DFT results

At the r²SCAN level, GaMnTi$_2$ (space group #123) shows an energy above hull of 44 meV/atom.

At the HSE06 with spin–orbit coupling level, FeAl$_3$ (iron trialuminide) (space group #136) shows a undoped Seebeck coefficient with scattering by density of states (300 K) of 687 μV/K, a undoped Seebeck coefficient with scattering by density of states (600 K) of 446 μV/K and a undoped Seebeck coefficient with scattering by density of states (900 K) of 338 μV/K.

At the r²SCAN with spin–orbit coupling level, holes in beta-GaSe (space group P63/mmc) shows a Seebeck coefficient at 600 K (doping 1e+21 per cm³) of 43 μV/K.

According to r²SCAN with spin–orbit coupling, NbWFe4 (space group P-3m1) has a magnetic anisotropy constant of -2.62 MJ/m³ and a magnetic anisotropy energy of -0.33 meV per magnetic atom.

According to r²SCAN with spin–orbit coupling, MnFe4IrSi2 (space group P-4m2) has a magnetic anisotropy constant of 2.97 MJ/m³, a magnetic anisotropy energy of 0.35 meV per magnetic atom, a magnetic anisotropy field of 5.0 T, a magnetic hardness parameter of 1.29 and a bound on the energy product of 446 kJ/m³.

At the HSE06 level, a defect pair of lanthanum on the zirconium site and lanthanum on the zirconium site (La$_{Zr}$–La$_{Zr}$) in zircon-type ZrSiO$_4$ shows a binding energy (positive if they attract) (between neutral defects) of 0.41 eV.

At the r²SCAN level, a-Nb$_{0.6}$Hf$_{0.4}$O$_{1.4}$N$_{0.6}$/GaN (remark: a learned potential made the glass) shows an insulator density of 6.370 g/cm³ and an insulator's optical permittivity of 5.544.

According to r²SCAN, PtRh$_6$Ni$_2$La$_3$ (space group #166) has a field gradient Vzz (Pt) of -28.7 ×10²¹ V/m² and a field gradient's asymmetry (Pt) of 0.00.

According to r²SCAN+rVV10 with dielectric-dependent hybrid r²SCAN band edges, P-4m2 Ga2AsP(001) [zincblende (100)] on I-42d ZnSnP2(100), fit 4 (remark: not checked against measurements) has a valence offset (film less substrate) of 0.07 eV and a conduction offset (film less substrate) of 0.14 eV.

According to r²SCAN+rVV10, Ce2GeBr2 (space group R-3m) has a calculated band gap of 0.25 eV.

According to r²SCAN+rVV10, HfHg$_3$Se$_2$Cl$_6$ (space group #164) has a quadrupole coupling size (Hf) of 177 MHz and a highest NQR line (Hf) of 37.8 MHz.

According to r²SCAN+rVV10 with HSE06 band edges, chlorine on the oxygen site (Cl$_{O}$) in ZnC$_6$H$_2$O$_4$N$_2$·2H$_2$O (space group #2) (Wyckoff 2i, x = 0.44, y = 0.29, z = 0.13, at equilibrium with the decomposition phases) (remark: further charges may be stable) has a formation energy with Fermi level in mid gap of 0.43 eV.

At the r²SCAN level, IrTiBa (space group #129) shows a field gradient Vzz (Ir) of 2.09 ×10²¹ V/m², a field gradient's asymmetry (Ir) of 0.00, a quadrupole coupling size (Ir) of 41.3 MHz and a highest NQR line (Ir) of 20.6 MHz.

At the r²SCAN+rVV10 with HSE06 band edges level, ML BiOCl supported on Mo(110) (remark: the sheet didn't stay whole; this method failed a lab check: a barrier's change between two contacts, against spectra) shows an electron barrier of -0.259 eV.

According to r²SCAN, IrRh$_6$Ni$_5$ (space group #65) has a field gradient Vzz (Ir) of -4.00 ×10²¹ V/m², a field gradient's asymmetry (Ir) of 0.32, a quadrupole coupling size (Ir) of 78.9 MHz and a highest NQR line (Ir) of 40.1 MHz.

At the HSE06 with spin–orbit coupling level, holes in YZnGe (space group P63/mmc) shows a Seebeck coefficient at 300 K (doping 1e+18 per cm³) of -8 μV/K, a Seebeck coefficient at 300 K (doping 1e+19 per cm³) of -8 μV/K, a Seebeck coefficient at 300 K (doping 1e+20 per cm³) of -8 μV/K and a Seebeck coefficient at 300 K (doping 1e+21 per cm³) of -6 μV/K.

At the r²SCAN+rVV10 level, Fd$\bar{3}$m Ge(111) with a R$\bar{3}$m Bi$_2$Se$_3$(0001) overlayer shows a work of separation of 0.66 J/m².

According to r²SCAN+rVV10, BaPtAuBi2 (space group P21/m) has a field gradient Vzz (Pt) of -5.40 ×10²¹ V/m² and a field gradient's asymmetry (Pt) of 0.17.

According to r²SCAN, the 197Au Mössbauer spectrum of Sr2AuSn (space group P4/mmm) has a quadrupole splitting (Au) of 0.74 mm/s, a field gradient Vzz (Au) of 7.01 ×10²¹ V/m² and a field gradient's asymmetry (Au) of 0.00.

According to r²SCAN, skutterudite iridium triarsenide has a field gradient Vzz (Ir) of -2.56 ×10²¹ V/m², a field gradient's asymmetry (Ir) of 0.00, a quadrupole coupling size (Ir) of 50.6 MHz and a highest NQR line (Ir) of 25.3 MHz.

According to r²SCAN, In$_2$Co$_3$Mg (space group #123) (remark: With all its spins parallel, the crystal lies 53 meV per spin above this order in r2SCAN, which is far less than in the model. So its spins don't follow the model, and none of these values can be relied on) has a Neel temperature of 245 K and a slowest magnon speed of 68 km/s.

At the r²SCAN+rVV10 and r²SCAN level, LuOI (lutetium oxide iodide) (space group #129) shows a hole polaron mass of 1.9 m_e.

According to r²SCAN, InAuTiMg (space group #99) has a field gradient Vzz (Au) of 6.96 ×10²¹ V/m², a field gradient's asymmetry (Au) of 0.02, a quadrupole coupling size (Au) of 92.1 MHz and a highest NQR line (Au) of 46.0 MHz.

According to r²SCAN with spin–orbit coupling, Fe$_9$Sc$_2$La (space group #166) has an orbital moments (spins along a, La) of -0.015 μB.